First-principles data

PBEsol on HSE06 geometries predicts that the F_O-Ge_La associate in hexagonal La2O3 (charge +1, spin 1/2, on the O site with 6 La at a mean 2.73 Å, about Cs symmetry, nucleus: La with 6 O at 2.33 to 2.69 Å and 1 F at 2.69 Å, 3.97 Å from the atom with the most spin, mean of 2 alike) (remark: this charge is never the stable one; the isotropic part lacks core polarization) has an isotropic ¹³⁹La hyperfine coupling a of 19.5 MHz and an axial ¹³⁹La hyperfine coupling b (A∥ = a + 2b) of 2.00 MHz.